{"formula": "PdRuIr2Te8", "sg": "P2_1/m", "case": "(20-1) surface", "xc": "r²SCAN+rVV10", "remark": "perhaps lowered by a distortion", "surface energy σ [J/m²]": 0.84}
{"formula": "ThAuH", "sg": "Cmcm", "case": "(110) surface", "xc": "r2SCAN meta-GGA", "surface energy σ [J/m²]": 1.34}
{"formula": "Be8Ge8BiP15", "sg": "P1", "case": "(1-14) surface", "xc": "r2SCAN meta-GGA", "remark": "may be polar", "surface energy σ [J/m²]": 1.15}
{"formula": "Na4Ag4GaAl7O16", "sg": "P3m1", "case": "(02-23) surface", "xc": "r2SCAN meta-GGA", "surface energy σ [J/m²]": 1.12}
{"formula": "Ni5PtZn2", "sg": "I4/mmm", "case": "(001) surface", "xc": "r2SCAN meta-GGA", "surface energy σ [J/m²]": 2.00}
{"formula": "NaY2Rh2O7", "sg": "Cmc2_1", "case": "(011) surface", "xc": "r²SCAN+rVV10", "remark": "may be polar", "surface energy σ [J/m²]": 1.54}
{"formula": "TiCuGe", "sg": "Pnma", "case": "(001) surface", "xc": "r2SCAN meta-GGA", "surface energy σ [J/m²]": 1.78}
{"formula": "BaAs", "sg": "P-62m", "case": "(11-20) surface", "xc": "r2SCAN meta-GGA", "surface energy σ [J/m²]": 0.56}
{"formula": "ZrCoGaAl4", "sg": "P4/mmm", "case": "(001) surface, no spin", "xc": "r2SCAN meta-GGA", "surface energy σ [J/m²]": 1.42}
{"formula": "Al5As3S3", "sg": "Pmc2_1", "case": "(010) surface", "xc": "r²SCAN+rVV10", "surface energy σ [J/m²]": 0.68}
{"formula": "ErScNi", "sg": "Pmc2_1", "case": "(102) surface, no spin", "xc": "r2SCAN meta-GGA", "surface energy σ [J/m²]": 1.34}
{"formula": "LaPd3Si", "sg": "P4/nmm", "case": "(211) surface", "xc": "r2SCAN meta-GGA", "surface energy σ [J/m²]": 1.37}
{"formula": "NiPt2Si3", "sg": "Pnma", "case": "(031) surface, no spin", "xc": "r2SCAN meta-GGA", "surface energy σ [J/m²]": 1.34}
{"formula": "Bi3B4Br5", "sg": "R3", "case": "(10-11) surface", "xc": "r²SCAN+rVV10", "remark": "may be polar", "surface energy σ [J/m²]": 0.37}
{"formula": "Re3Pt4", "sg": "P6_3/m", "case": "(11-20) surface", "xc": "r2SCAN meta-GGA", "surface energy σ [J/m²]": 2.65}
{"formula": "TcHg7GeAs6P6", "sg": "R3", "case": "(10-11) surface", "xc": "r²SCAN+rVV10", "remark": "perhaps lowered by a distortion", "surface energy σ [J/m²]": 0.36}